DFT results

When the (0 0 1) surface plane of CTa2 [No. 60] (8.1 Å film) is calculated with WC, the work function φ is 3.18 eV.
We ran GGA-PBEsol on the (111) surface of PdCd3 [Pm-3m] (7.2 Å film) (remark: doubtful: the k-mesh, or the interpolation on it, may be too coarse) and found that its work function φ is 4.42 eV.
When the (1 0 0) surface plane of Cu2Sb2Sr [No. 129] (4.6 Å film) is calculated with vdW-DF, the work function φ is 3.97 eV.
We ran GGA-PBE on the (001) surface of Ni [Fm-3m] (5.2 Å film) and found that its work function φ is 4.89 eV. When it is measured, the work function is 5.22 eV ((001) face).
We ran GGA-PBE on the (1 0 0) surface plane of AsNb [No. 109] (5.2 Å film) and found that its work function φ is 4.52 eV.
We ran WC on the (0 0 1) surface plane of beta-BMo (6.1 Å film) and found that its work function φ is 4.35 eV.
We ran GGA-PBE on the (110) surface of Hf3CN2 [I4/mmm] (4.6 Å film) and found that its work function φ is 2.70 eV.
When a sheet of NTe2TiZr [No. 160] (2 layers) is calculated with DFT-LDA (remark: doubtful), the work function φ is 4.63 eV.